Computed values

When a rutile TiO2 supercell (16 formula units) containing 1 oxygen vacancy and 2 In substituting for Ti (most stable configuration found, fully relaxed cell, P1 symmetry, parent rutile axes a ≤ b, monodomain response at 0 K and fixed strain) is calculated with DFT (PBEsol) (remark: the same calculation in r2SCAN+rVV10 missed its lab check; the rutile cell can't hold a distortion that may lower it; undoped rutile TiO2 comes out much too soft), the average static permittivity ⟨ε_s⟩ is 93.8, the static relative permittivity along the a axis is 60.1, the static κ along the b axis is 58.3 and the zero-frequency relative permittivity for E ∥ c is 163.
We ran r2SCAN+rVV10 on monoclinic HfO2, space group P21/c, doped with lanthanum (6.25% of cation sites) and containing 1.56% compensating oxygen vacancies (lattice-matched to the polar phase's (111) plane under +3% biaxial strain, own minimum-energy orientation, cation disorder from a single Hf30La2O63 SQS) (remark: not checked against measurements) and found that its mean static dielectric constant at fixed strain is 19.4, its out-of-plane static permittivity at fixed strain, long axis about 55° and twofold axis about 55° from the film normal, with the normal inside the obtuse monoclinic angle is 19.3, its ε_∞ (mean) is 4.67, its smallest principal value of ε_r^S (static) is 16.3, its intermediate principal static dielectric constant (strain-clamped) is 19.7 and its largest eigenvalue of the static dielectric tensor at fixed strain is 22.1.
We ran DFT (PBEsol) on a (111) superlattice of perovskite CaTiO3 and CaHfO3 (2 and 2 cation planes in turn, stress-free, space group Pc, pseudocubic axes a ≤ b ≤ c, single domain at 0 K and fixed strain) (remark: the same calculation in r2SCAN+rVV10 missed its lab check; r2SCAN+rVV10 overestimates undoped CaTiO3's permittivity) and found that its average static permittivity ⟨ε_s⟩ is 76.1, its static ε_r normal to the layers is 60.5, its static relative permittivity along the a axis is 83.6, its static κ along the b axis is 72.3 and its zero-frequency relative permittivity for E ∥ c is 72.3.
We ran DFT-LDA on Al/Ta co-doped tetragonal Hf0.5Zr0.5O2 (P42/nmc) with 6.25% Al and 6.25% Ta on the cation sites (lattice-matched to the polar phase's (001) plane under 0% biaxial strain, own minimum-energy orientation, cation disorder from a single Hf14Zr14Al2Ta2O64 SQS) (remark: the same calculation in r2SCAN+rVV10 missed its lab check; the tetragonal cell is distorted, and is tetragonal only on average) and found that its mean static dielectric constant at fixed strain is 32.9, its out-of-plane static permittivity at fixed strain, fourfold axis in plane is 38.1, its smallest principal value of ε_r^S (static) is 18.9, its intermediate principal static dielectric constant (strain-clamped) is 37.7 and its largest eigenvalue of the static dielectric tensor at fixed strain is 41.9.
We ran DFT-LDA on charge-compensated Ba-doped tetragonal Hf0.25Zr0.75O2 (P42/nmc) with Ba on 3.12% of cation sites and vacancies on 1.56% of O sites (relaxed lattice parameters and positions (zero stress), one Zr24Hf7BaO63 SQS, no configurational averaging) (remark: the same calculation in r2SCAN+rVV10 missed its lab check; the tetragonal cell is distorted, and is tetragonal only on average) and found that its mean static dielectric constant at fixed strain is 36.0, its smallest principal value of ε_r^S (static) is 26.8, its intermediate principal static dielectric constant (strain-clamped) is 37.4 and its largest eigenvalue of the static dielectric tensor at fixed strain is 43.7.
When monoclinic Hf0.5Zr0.5O2, space group P21/c, doped with terbium (6.25% of cation sites) and containing 1.56% compensating oxygen vacancies (relaxed lattice parameters and positions (zero stress), one Hf15Zr15Tb2O63 SQS, no configurational averaging) is calculated with r2SCAN+rVV10, the mean static dielectric constant at fixed strain is 18.2, the smallest principal value of ε_r^S (static) is 15.4, the intermediate principal static dielectric constant (strain-clamped) is 18.8 and the largest eigenvalue of the static dielectric tensor at fixed strain is 20.4.
When polar orthorhombic (Pca21) HfO2 with La on 3.12% of the cation sites, Y on 3.12% of the cation sites and compensating vacancies on 1.56% of the O sites (stress-free, one quasi-random Hf30LaYO63 cell) is calculated with HSE06 hybrid DFT, the mean static dielectric constant at fixed strain is 21.4, the static k value along the long a-axis at fixed strain is 19.1, the ε_b at fixed strain (static) is 22.3 and the static dielectric constant parallel to the polarization axis c at constant strain is 22.6.
When the polar Pca2₁ phase of ZrO2 with 6.25 cat.% Sc and Cl on 3.12% of anion sites (relaxed lattice parameters and positions (zero stress), one Zr30Sc2O62Cl2 SQS, no configurational averaging) is calculated with r2SCAN+rVV10, the mean static dielectric constant at fixed strain is 25.7, the static k value along the long a-axis at fixed strain is 22.2, the ε_b at fixed strain (static) is 26.8 and the static dielectric constant parallel to the polarization axis c at constant strain is 28.2.
We ran DFT-LDA on monoclinic (P21/c) HfO2 with Y on 12.5% and Ge on 6.25% of cation sites and compensating vacancies on 3.12% of O sites (relaxed lattice parameters and positions (zero stress), one Hf26Y4Ge2O62 SQS, no configurational averaging) and found that its mean static dielectric constant at fixed strain is 16.9, its smallest principal value of ε_r^S (static) is 14.4, its intermediate principal static dielectric constant (strain-clamped) is 17.5 and its largest eigenvalue of the static dielectric tensor at fixed strain is 18.8.
We ran HSE06 hybrid DFT on non-centrosymmetric orthorhombic Pca21 HfO2 with Se on 3.12% of the anion positions (Hf32O62Se2 cell at its equilibrium lattice parameters) and found that its mean static dielectric constant at fixed strain is 22.9, its static k value along the long a-axis at fixed strain is 20.1, its ε_b at fixed strain (static) is 23.6 and its static dielectric constant parallel to the polarization axis c at constant strain is 25.1.
When polar orthorhombic (Pca21) ZrO2 with Zn on 6.25% of the cation sites and W on 6.25% of the cation sites (stress-free, one quasi-random Zr28Zn2W2O64 cell) is calculated with HSE06 hybrid DFT, the mean static dielectric constant at fixed strain is 27.7, the static k value along the long a-axis at fixed strain is 21.4, the ε_b at fixed strain (static) is 29.4 and the static dielectric constant parallel to the polarization axis c at constant strain is 32.2.
When polar orthorhombic HfO2 (Pca2₁) with N on 3.12% of anion sites, charge-compensated by vacancies on 1.56% of O sites ((001) film, biaxial misfit strain 0%, Hf32O61N2 computational cell) is calculated with DFT (PBEsol) (remark: not checked against measurements), the mean static dielectric constant at fixed strain is 22.1, the static dielectric constant normal to the film at fixed strain is 22.5, the ε_∞ (mean) is 5.22, the static k value along the long a-axis at fixed strain is 20.0, the ε_b at fixed strain (static) is 23.7 and the static dielectric constant parallel to the polarization axis c at constant strain is 22.5.